LAK gives TaFe₆Al (P4/mmm) (remark: doubtful: it includes the strain energy of another functional's geometry) a formation energy of 0.17 eV per atom. DFT-PBEsol gives Re₂CrMn₃ (R-3m) a volume of 11.7 Å³ per atom. PET-OMat-S (machine-learned potential) predicts that In4SbAs3Sn4S4 (R3m) has a formation energy of -0.21 eV per atom. PET-OMat-S (machine-learned potential) predicts that Co₂MnPd (P4/nmm) has a volume of 12.5 Å³ per atom. SevenNet-0 (machine-learned potential) gives AuAg2Sn3 (P63/mmc) a formation energy of -0.08 eV per atom. DFT-PBEsol gives Li₂BeSiTe₄ (P1) (+4.5% biaxial strain in (001), no Poisson relaxation) (remark: doubtful) a mean electron effective mass of 0.46 electron masses. DFT-PBEsol predicts that TaMoRu₃Co₃ (P-4m2) has a formation energy of -0.12 eV per atom. PET-OMat-S (machine-learned potential) gives PdCu₂In₂ (R-3m) a formation energy of -0.13 eV per atom. DFT-r2SCAN gives Hg₂Pt₂Ga (C2/c) a computed band gap of 0.00 eV. DFT-HSE06 gives BaCaMg₄P₄ (Cmme) a density of 2.916 g/cm³, a mean distance to the nearest neighbour of 2.703 Å, a lattice constant a of 5.881 Å, a lattice constant b of 13.13 Å, a lattice constant c of 11.75 Å and a mean distance from the P site to its 4 nearest neighbours of 2.570 Å. HSEsol gives TiPdNi₄ (F-43m) (uniaxial strain ∥ [001]: +2.4%) a computed band gap of 0.00 eV. MACE-MPA-0 (machine-learned potential) predicts that Ag₂NiAu₉ (C2/m) has a shear modulus (Hill average) of 24.92 GPa, a Young's modulus (Hill average) of 70.15 GPa, a Poisson's ratio (Hill average) of 0.407, a longitudinal speed of sound in a polycrystal of 3.135 km/s, a transverse speed of sound in a polycrystal of 1.239 km/s and an elastic Debye temperature of 161.2 K. DFT-PBEsol gives Zr₈OsRu (P-1) (uniaxial strain ∥ [001]: +0.8%) a volume of 20.1 Å³ per atom. HSE12 predicts that ZrSc₂Pt₃In₃ (Amm2) has a computed band gap of 0.00 eV. WC gives CsIn4I5 (R-3m) a volume of 41.7 Å³ per atom. rSCAN gives W4Se5Te3 (P3m1) (remark: doubtful: the gap is so narrow that the bands may be crossed or inverted) a computed smallest direct gap of 0.421 eV.